First-principles data

When ordered Mg0.75Cd0.25O in No. 221 (ε_biax = -1% in the (110) plane) is calculated with GGA-PBEsol, the lowest ω_opt(Γ) (< 0 if imaginary) is 132.8 cm^-1, the orientationally averaged electronic relative permittivity εr,∞ is 3.925 and the long-wavelength index of refraction (isotropic average) is 1.981.